We ran r²SCAN on orthorhombic Ba3BP3O12 (space group Ibca) and found that its phonon free energy Fph(50 K) is 89 meV per atom, its phonon free energy Fph(100 K) is 87 meV per atom, its phonon free energy Fph(200 K) is 76 meV per atom, its phonon free energy Fph(298 K) is 59 meV per atom, its phonon free energy Fph(600 K) is -26 meV per atom and its phonon free energy Fph(1000 K) is -189 meV per atom. When cubic TiFeTe (space group F-43m) is calculated with r²SCAN, the ε(0) is 35.4. We ran r²SCAN on trigonal TiMgTeO6 (space group P-31c) and found that its root-mean-square displacement of magnesium along the c axis at 298 K is 0.082 Å, its rms displacement of Mg perpendicular to c at 298 K is 0.087 Å, its root-mean-square displacement of titanium along the c axis at 298 K is 0.093 Å, its rms displacement of Ti perpendicular to c at 298 K is 0.063 Å, its root-mean-square displacement of tellurium along the c axis at 298 K is 0.067 Å and its rms displacement of Te perpendicular to c at 298 K is 0.057 Å. We ran r²SCAN on Zn2TeS (space group P-4m2) (at 300 K) and found that its phonon thermal conductivity (κph) is 13 W/m-K, its isotopically pure κph is 13 W/m-K, its lattice contribution to the thermal conductivity with 100 nm grains is 5.2 W/m-K, its lattice thermal diffusivity αL is 7.8 mm²/s, its volumetric specific heat at constant volume is 1.63 MJ/(m³ K) and its heat-capacity-weighted anharmonic linewidth-to-frequency ratio in percent is 2.1.